First-principles data

DFT (PBEsol) gives ordered Ge0.125Si0.875 [P-43m, No. 215] an E − E(P1) of 0.56 meV per atom.